Simulation summary

At the PBE0-D3(BJ)//ωB97X-D3(BJ) level, the gas-phase ion-pair formation e⁻ + Ta(NtBu)(OH)3 → Ta(OH)3⁺ + NtBu⁻ + e⁻ (remark: not checked against measurements) shows a thermochemical threshold at 0 K of 11.85 eV.

According to PBEsol at r²SCAN's lattice, an Y–H defect pair (Y(Zr)–H(i)) in HZO (HfZrO4) [Pc, No. 7] (polar orthorhombic phase, Hf and Zr in alternate (001) planes, charge -2, C1 symmetry, local vibrational mode: the 2nd highest of 3) has a harmonic mode frequency ω (96-site supercell, Brillouin zone sampled at one point) of 1222 1/cm.

According to DFT (r2SCAN), a Zr–vacancy defect pair (Zr(Hf)–V(O)) in m-hafnium oxide (oxygen site having 4 hafnium neighbours, mean distance 2.20 Å, excess of spin-up over spin-down worth 1 μB at charge +1 and 0 μB at charge 0, charge +1 relaxed to a metastable form) (remark: the host also self-traps holes; such energies were too low in their lab check) has a photon energy of vertical emission on hole capture at charge 0, if radiative of 2.00 eV and a vertical hole photoionization energy of the defect in charge state +1 of 3.82 eV.

According to DFT (PBEsol), Sc at a substitutional site in hcp cobalt has a local magnetic moment on the solute atom of -0.2 Bohr magnetons and a change in total magnetic moment due to the defect of -4.0 Bohr magnetons.